{"formula": "In2O3 (amorphous)", "case": "H atom (neighbours In at 1.84 Å (which has 5 O), In at 1.99 Å (4 O); nearest O at 2.50 and 2.59 Å) at interstitial H (charge -1; as H on metal; nearest metals In at 1.8 Å, In at 2.0 Å, In at 2.8 Å, In at 3.2 Å and In at 3.3 Å)", "xc": "LAK on r2SCAN geometries", "remark": "such values missed their lab check, which had only other elements; a learned potential made the glass; usually not the lowest form at this charge", "quadrupole coupling C_Q of ²H [MHz]": 0.046, "field-gradient asymmetry η": 0.66}
{"formula": "theta-aluminium oxide", "case": "aluminum-site vacancy (V_{Al}), charge -2, spin 1/2, on the Al site with 4 O at a mean 1.77 Å, about Cs symmetry, nucleus: O with 2 Al at 1.89 to 1.90 Å, with the most spin", "xc": "r2SCAN on HSE06 geometries", "remark": "in a test radical the isotropic part was over 25% off the all-electron value", "isotropic ¹⁷O hyperfine coupling a [MHz]": -102, "axial ¹⁷O hyperfine coupling b (A∥ = a + 2b) [MHz]": -129}
{"formula": "Co replacing Si at the (011) twin boundary of C54-type TiSi2", "case": "0.88 solute atoms per nm², with a the shortest axis and c the longest", "xc": "PBEsol + Landauer transport", "remark": "the same calculation in r2SCAN missed its lab check on pure metals' clean boundaries; what a magnetic solute adds depends strongly on the functional; the functionals differ on the solute's moment; may not be converged", "specific resistance of one spin channel alone (spin up) [fΩ m²]": 2.25, "specific resistance of one spin channel alone (spin down) [fΩ m²]": 2.26}
{"formula": "HfI4 adsorbed on α-cristobalite SiO2(101) with 2.4 OSiMe3 and 2.4 OH per nm²", "case": "coverage 0.61 per nm², intact", "xc": "RPBE-D3//r2SCAN+rVV10", "remark": "not checked against measurements; distant slab atoms move, so it may depend on the cell's size; one of several forms of this termination", "adsorption energy (negative if bound) [eV]": -0.56}
{"formula": "SiCl2* → SiCl* + Cl* on Mo(111)", "xc": "RPBE//rev-vdW-DF2", "remark": "not checked against measurements", "reaction energy (each species adsorbed separately) [eV]": -1.30}
{"formula": "bare Cu(111) surface", "case": "isopropanol adsorbed, 0.88 nm² cell, gas at 10 Pa", "xc": "transition-state theory on optB88-vdW//r2SCAN+rVV10", "remark": "not checked against measurements", "log10 of the equilibrium fractional coverage by the intact molecule, ignoring reactions (250 °C)": -6.8}
{"formula": "interstitial F in amorphous In-Ga-Zn oxide (In:Ga:Zn = 3:1:2)", "case": "at a site where it rests at charge -1 as a fluoride ion, with F bonded to Zn at 2.01 Å, Zn at 2.17 Å, Fermi level at the conduction band minimum, against ½F2", "xc": "HSE06 (relaxed in HSE06)", "remark": "a learned potential made the glass; not checked against measurements; one site in one model", "formation energy (charge -1) [eV]": -2.88}
{"formula": "breakup of the free BeBr⁺ molecular ion into atomic beryllium and Br⁺", "xc": "ωB97M-V//ωB97X-D3(BJ)", "remark": "not checked against measurements", "dissociation energy at 0 K [eV]": 6.37}
{"formula": "InGaZnO4 (amorphous)", "case": "O atom (bonded to 2 In, 1 Ga and 1 Zn; 2.55 Å from the defect) at interstitial H (charge -1; as H on metal; nearest metals Zn at 1.7 Å, In at 1.8 Å, Zn at 2.8 Å, In at 2.8 Å and Ga at 2.9 Å)", "xc": "r²SCAN", "remark": "not checked against measurements; a learned potential made the glass; usually not the lowest form at this charge; without the cell's charged background, about 0.2 eV higher per unit of positive charge; with the core hole its sign may differ", "initial-state O 1s binding-energy shift (relative to its element's mean in the defect-free film) [eV]": 0.14, "initial-state O 1s binding-energy shift (relative to the same atom without the defect) [eV]": -0.26}
{"formula": "Sn-doped t-HfO2 (P42/nmc) with 3.12% cation substitution and 1.56% of O sites vacant, the vacancies left uncompensated", "case": "stress-free, one quasi-random Hf31SnO63 cell", "xc": "LDA", "remark": "not checked against measurements; the cell is held, and may deform if free", "mean optical permittivity": 5.31}
{"formula": "CH3C(CH2)OH* → CH3C(CH)OH* + H* on Ni/Si-terminated NiSi(111)", "xc": "optB88-vdW//rev-vdW-DF2", "remark": "the same calculation in rev-vdW-DF2 missed its lab check", "activation barrier from the adsorbed reactant [eV]": 1.44, "energy of the transition state relative to the gas-phase reactant [eV]": -0.31}
{"formula": "pristine W(110)", "case": "ordered monolayer of the phosphonic acid C2H7O3P (R-PO(OH)2 → RPO3H* + ½ H2, R = ethyl), 4.04 molecules per nm², 2 per cell", "xc": "rev-vdW-DF2", "remark": "this kind of calculation missed its lab check; such changes were mostly too negative", "change in work function on coating [eV]": -2.99}
{"formula": "interstitial hydrogen in amorphous indium gallium zinc oxide (In:Ga:Zn = 2:1:1)", "case": "171-atom sample no. 6", "xc": "DD-PBE0 + transition-state theory with r2SCAN prefactors", "remark": "a learned potential made the glass; the activation energy is too high, to judge by measurements", "log10 of the defect's diffusivity in cm²/s (charge +1, at 100 °C)": -17.6, "log10 of the defect's diffusivity in cm²/s (charge +1, at 200 °C)": -14.1, "log10 of the defect's diffusivity in cm²/s (charge +1, at 300 °C)": -11.9, "log10 of the defect's diffusivity in cm²/s (charge +1, at 400 °C)": -10.4}
{"formula": "freestanding ZrO2 membrane with (011) faces and 8 cation layers, derived from the monoclinic P21/c polymorph", "case": "in-plane lattice relaxed, with areas as cut, bare", "xc": "LDA on r2SCAN+rVV10 geometries", "remark": "not checked against measurements", "surface energy (mean of both faces) [J/m²]": 1.67, "energy relative to the bulk monoclinic (P21/c) phase [meV per cation]": 492.7, "magnitude of the difference between its faces' vacuum levels [eV]": 0.00}
{"formula": "gas-phase reaction Sc(MeCp)3 + NH3 → Sc(MeCp)2(NH2) + MeCpH", "xc": "PBE0-D3(BJ)", "remark": "not checked against measurements; the saddle lies below the separated products; the barrier from the reactants' complex may be much higher", "activation enthalpy at 298 K (one step, from separated reactants) [kJ/mol]": 12.6, "activation entropy at 298 K and 1 bar (one step, from separated reactants) [J/(mol K)]": -148}
{"formula": "Si36F8O68 model of FSG (SiOF) containing 7 atom % F", "case": "one Xe atom, at one cell's lowest site, centred 3.17 Å from the nearest atom of the undisturbed glass, closest contact Xe to O 3.35 Å", "xc": "PBE0-D3(BJ) on r2SCAN+rVV10 geometries", "remark": "not checked against measurements; the glass is a bond-switching model", "solution energy (from the free gas, negative if bound) [eV]": -0.28}